RPBE + transition-state theory with r2SCAN vibrations predicts that zirconium monosilicide (ZrSi) (space group #63) (0.2 at% Zr above stoichiometry) (remark: the same calculation in r2SCAN missed its lab check on diffusion in compounds; a lower path may exist) has an activation energy for net-transport (non-tracer) diffusion of whole formula units along the b axis at 300 °C of 5.05 eV, a lg(D∥b/(cm²/s)) for net, non-tracer transport of complete formula units, T = 100 °C of -69.0, a lg(D∥b/(cm²/s)) for net, non-tracer transport of complete formula units, T = 300 °C of -45.1 and a lg(D∥b/(cm²/s)) for net, non-tracer transport of complete formula units, T = 400 °C of -38.5.
PBEsol + transition-state theory with r2SCAN vibrations gives TiSi2 (space group Fddd) (stoichiometric crystal, with a the shortest axis and c the longest) (remark: the same calculation in r2SCAN missed its lab check on diffusion in compounds; leaves out a mechanism that could be faster; a lower path may exist) an activation energy for net-transport (non-tracer) diffusion of whole formula units along the a axis at 300 °C of 5.09 eV, a lg(D∥a/(cm²/s)) for net, non-tracer transport of complete formula units, T = 100 °C of -67.5, a lg(D∥a/(cm²/s)) for net, non-tracer transport of complete formula units, T = 300 °C of -43.7 and a lg(D∥a/(cm²/s)) for net, non-tracer transport of complete formula units, T = 400 °C of -37.0.